MnWSb7(BF4)7F36 [Cmm2], (100) surface / r2SCAN+rVV10 / surface energy: 0.14 J/m^2
kesterite Cu2ZnSiS4 [I-4], (112) surface / DFT-r2SCAN / surface energy: 0.65 J/m^2
KNa2BiO4 [C2/m] / G0W0 from r2SCAN / calculated QP gap at the G0W0 level: 3.10 eV
Co2HfGe [Fm-3m] / DFT-r2SCAN / compression modulus: 190 GPa
BiCu2SbS4 [Cm] / r2SCAN+rVV10 / compression modulus: 46 GPa
LiBaAgTe2 [I-4m2] / r2SCANh / magnetization M: 0.00 Bohr magnetons per atom
CsBa3Cu3P3 [R3m] / r2SCAN+rVV10 / magnetization M: 0.00 Bohr magnetons per atom
Nb11VB23H [P1], (001) surface / DFT-r2SCAN / surface energy: 3.04 J/m^2
CaRh2ZnP [P4/nmm], (111) surface / DFT-r2SCAN / WF: 3.92 eV
Hf3Ta3Sn2C4 [P-3m1] / DFT-r2SCAN / calculated band gap Eg: 0.00 eV
SrTa18Mo16As4 [P4/mmm], (001) surface / r2SCAN+rVV10 / WF: 2.30 eV
Hf3W3N [Fd-3m], (110) surface / DFT-r2SCAN / surface energy: 2.70 J/m^2
SnO(SO4) [C2/c] / DFT-r2SCAN / G: 32 GPa / Young modulus: 83 GPa
Ca2CuSi3 [P6/mmm] / DFT-r2SCAN / volume per atom: 20.2 Å^3/atom
NaLiZn2Ga2Si6S6 [C2/m] / r2SCAN+rVV10 / volume per atom: 20.6 Å^3/atom
Ta4Ge2C3 [P-3m1], (0001) surface / DFT-r2SCAN / surface energy: 0.71 J/m^2
Ti2WC3 [P-3m1] / DFT-r2SCAN / magnetization M: 0.00 Bohr magnetons per atom
Rb2TlAs2Cl9 [P-3m1] / DFT-HSE06 / calculated band gap Eg: 3.07 eV
Cs2MgS3 [Cc] / r2SCAN+rVV10 / volume per atom: 32.5 Å^3/atom
Ga2(CN2)3 [R-3c] / DFT-HSE06 / calculated band gap Eg: 3.07 eV
SrCe2O4 [Fd-3m], start: HSE06 / DFT (HSE06) / energy gap Eg of the HSE06 starting point for one-shot GW: 2.37 eV
Ba3O(O2)2 [I4mm] / DFT-r2SCAN / E_form: -2.23 eV per atom
TiSi2N4 [P21/m] / DFT-r2SCAN / calculated band gap Eg: 2.24 eV
HfPtB [Pmmm] / DFT-r2SCAN / E_form: -1.04 eV per atom